Hg2ZnMgTe4 (I-42m, no. 121) / optB88-vdW / hole mass (harmonic mean over directions): 0.094 m_e / shear modulus (Hill average): 12.74 GPa / Young's modulus (Hill average): 34.80 GPa / elastic constant C11: 54.19 GPa / elastic constant C12: 39.36 GPa
AuRbC2 (P42/mmc, no. 131) / rMGGAC / electron effective mass: 0.36 electron masses
SnTi3 (Pm-3m, no. 221), ε_biax = +0.8% in the (001) plane / vdW-DF2 / mean Fermi velocity: 1.647 10⁵ m/s / energy relative to the unstrained cell: 0.347 meV/atom / mean in-plane stress, positive in tension: 0.383 GPa
As2InSe4Cl (C2/m, no. 12) / DFT-PBEsol / hole mass (harmonic mean over directions): 0.540 m_e / shear modulus (Hill average): 17.57 GPa / Young's modulus (Hill average): 45.12 GPa / Poisson's ratio (Hill average): 0.284 / longitudinal speed of sound in a polycrystal: 3.313 km/s
Fe2Si8As3P5 (P1, no. 1), P1-type order, 53% pairs of dissimilar atoms / PET-OMat-S (machine-learned potential) / energy relative to the P1 order with 58% unlike pairs: -3.582 meV/atom
In4BNP4 (R3m, no. 160), -3.6% axial strain along [0001] at fixed cross-section / DFT-r2SCAN / mean distance to the nearest neighbour: 2.243 Å / shortest distance from B to its first shell of neighbours: 1.912 Å / longest distance from B to its first shell of neighbours: 1.912 Å
NbAg2CuS3Te (Cc, no. 9) / PET-MAD-S 1.6 (machine-learned potential) / formation energy: -0.6 eV per atom
Zn5MgS4Se2 (P3m1, no. 156), pressure: 2 GPa / AK13 / electron effective mass: 0.30 electron masses
RhAuO2 (R-3m, no. 166), shear strain of +3.6% between the [1-100] and [0001] directions / DFT-r2SCAN (remark: doubtful) / electron effective mass: 0.53 electron masses
USn (P63/mmc) / DFT-r2SCAN (remark: doubtful: it relaxed to a cell whose proportions differ from the given one's by over 8%) / volume: 31 Å³ per atom
Zn2SnCdTe4 (I-4, no. 82) / LMBJ / hole mass (harmonic mean over directions): 0.573 m_e
MoTaSi2C4 (P3m1, no. 156), P3m1-type order, 30% pairs of dissimilar atoms / DFT-r2SCAN / density: 6.618 g/cm³ / mean distance to the nearest neighbour: 1.948 Å / lattice constant a: 3.166 Å / lattice constant c: 22.04 Å